DFT results

r2SCAN meta-GGA predicts that an O atom (bonded to 2 Ga and 1 Zn; 3.73 Å from the defect) at interstitial H (charge -1; as a hydroxyl; nearest metals Ga at 2.3 Å, Ga at 2.6 Å, Ga at 2.7 Å, Zn at 3.0 Å and Ga at 3.2 Å) in non-crystalline Ga-Zn oxide of metal composition Ga:Zn = 5:1 (remark: such values missed their lab check; a learned potential made the glass; metals trap two of the electrons; includes a lasting rearrangement of the glass) has a nuclear quadrupole coupling constant C_Q of ¹⁷O of 6.06 MHz and an electric field gradient asymmetry parameter of 0.33.

HSE06 on r2SCAN geometries predicts that an O atom (bonded to 1 In and 2 Ga at 1.83 to 2.23 Å) in non-crystalline In-Ga oxide of metal composition In:Ga = 1:2 (quenched structure 8, no defects) (remark: such values missed their lab check; a learned potential made the glass) has a nuclear quadrupole coupling constant C_Q of ¹⁷O of -3.75 MHz.

LAK on r2SCAN geometries gives an O atom (bonded to 3 Ga; 2.35 Å from the defect) at an O vacancy holding two H (charge 0; as two H on metals; the missing O was bonded to 2 In and 2 Ga; nearest metals Ga at 2.2 Å, Ga at 2.2 Å, In at 2.3 Å, In at 2.8 Å and In at 3.4 Å) in amorphous In-Ga oxide (In:Ga = 1:1) (remark: such values missed their lab check; a learned potential made the glass) a nuclear quadrupole coupling constant C_Q of ¹⁷O of 5.64 MHz.

r2SCAN meta-GGA predicts that an O atom (bonded to 2 Ga and 1 Zn; 3.14 Å from the defect) at an O vacancy holding one H (charge -1; as H on metal; the missing O was bonded to 2 Ga and 1 Zn; nearest metals Ga at 1.6 Å, Zn at 1.8 Å, Ga at 3.1 Å, Zn at 3.4 Å and Ga at 3.5 Å) in amorphous Ga-Zn oxide (Ga:Zn = 2:1) (remark: such values missed their lab check; a learned potential made the glass; metals trap two of the electrons) has a nuclear quadrupole coupling constant C_Q of ¹⁷O of 4.68 MHz and an electric field gradient asymmetry parameter of 0.65.

r2SCAN meta-GGA gives an O atom (bonded to 2 Ga and 1 Zn at 1.83 to 1.96 Å) in amorphous indium gallium zinc oxide with an atomic ratio of In:Ga:Zn = 2:3:1 (quenched structure 3, no defects) (remark: such values missed their lab check; a learned potential made the glass) a nuclear quadrupole coupling constant C_Q of ¹⁷O of 4.99 MHz and an electric field gradient asymmetry parameter of 0.38.

LAK on r2SCAN geometries predicts that an O atom (bonded to 1 In and 3 Zn; to 2 In and 2 Zn without the defect; 2.72 Å from the defect) at interstitial H (charge -1; as H on metal; nearest metals In at 1.8 Å, In at 1.9 Å, Zn at 2.8 Å, Ga at 2.9 Å and Zn at 3.2 Å) in amorphous indium gallium zinc oxide with an atomic ratio of In:Ga:Zn = 5:1:3 (remark: such values missed their lab check; a learned potential made the glass; usually not the lowest form at this charge) has a nuclear quadrupole coupling constant C_Q of ¹⁷O of 2.38 MHz.

r2SCAN meta-GGA predicts that an O atom (bonded to 1 Ga and 2 Zn at 1.83 to 1.90 Å) in non-crystalline Ga-Zn oxide of metal composition Ga:Zn = 1:2 (quenched structure 6, no defects) (remark: such values missed their lab check; a learned potential made the glass) has a nuclear quadrupole coupling constant C_Q of ¹⁷O of 4.45 MHz and an electric field gradient asymmetry parameter of 0.46.

r2SCAN meta-GGA gives an O atom (bonded to 4 In at 2.13 to 2.23 Å) (the higher in coupling of 2 such) in non-crystalline In-Zn oxide of metal composition In:Zn = 5:1 (quenched structure 3, no defects) (remark: such values missed their lab check; a learned potential made the glass) a nuclear quadrupole coupling constant C_Q of ¹⁷O of 2.23 MHz and an electric field gradient asymmetry parameter of 0.65.